Computed values

compound	symmetry	method	remark	ΔH_mix relative to AlB3N3P (Imm2) and InB3N3P (Imm2) [meV atom⁻¹]
ordered Al0.5In0.5B3N3P	C2	rev-vdW-DF2	doubtful: the cell and its end members may not have kept one structure	-35.67